We ran r²SCAN+D3(BJ)-ATM on N on the C site (next to 6 Ti) in ZrTi3C2 (P-3m1, No. 164) (site fraction 1/12) and found that its density of states within about 0.4 eV of the Fermi level is 0.764 states/eV per atom. When a neutral Pt-on-Mo antisite (site 5 of 5) in WMo8Pt3 (P2/m, No. 10) (simulation box of 24 atoms) is calculated with v2-sregTM, the density of states within about 0.4 eV of the Fermi level is 0.788 states/eV per atom. We ran r²SCAN+SOC on Fe2Pt5Ni3 (P4/mmm, No. 123) and found that its density of states within about 0.4 eV of the Fermi level is 0.946 states/eV per atom, its largest spin moment on one atom is 3.261 μB and its largest orbital moment on one atom, in size is 0.079 μB. We ran r²SCAN+SOC on Ni7AgB4 (Immm, No. 71) (small pair separation) and found that its density of states within about 0.4 eV of the Fermi level is 0.557 states/eV per atom. When a neutral H interstitial in Ti3Nb2 (I4/mmm) (25-atom cell) is calculated with PBEsol, the density of states within about 0.4 eV of the Fermi level is 1.416 states/eV per atom. When ZrCu2Ga (Fm-3m, No. 225) is calculated with rev-vdW-DF2, the density of states within about 0.4 eV of the Fermi level is 0.301 states/eV per atom. When a neutral Zn vacancy defect in RuCuZn2 (P4/mmm, No. 123) (simulation box of 32 atoms) is calculated with r²SCAN, the density of states within about 0.4 eV of the Fermi level is 0.431 states/eV per atom. When Nb on the Hf site in Ba2LaHfO6 (C2/m, No. 12) (site fraction 1/4) is calculated with HSE06, the density of states within about 0.4 eV of the Fermi level is 0.687 states/eV per atom. When a neutral Cu vacancy defect (next to 8 Cu and 2 Ni) in LaNiCu11 (P-1, No. 2) (simulation box of 26 atoms) is calculated with r²SCAN+rVV10, the density of states within about 0.4 eV of the Fermi level is 0.380 states/eV per atom. When Pt2Ni3Cu (P4/mmm, No. 123) is calculated with r²SCAN, the density of states within about 0.4 eV of the Fermi level is 1.043 states/eV per atom, the spin polarisation near the Fermi level is -58.24 % and the largest spin moment on one atom is 0.949 μB. We ran PBEsol on As on the Si site in Cu7Si (Fm-3m, No. 225) (site fraction 1/4) and found that its density of states within about 0.4 eV of the Fermi level is 0.287 states/eV per atom. When a neutral Bi vacancy defect in CaAuBi (R-3m, No. 166) (simulation box of 24 atoms) is calculated with r²SCAN, the density of states within about 0.4 eV of the Fermi level is 0.176 states/eV per atom.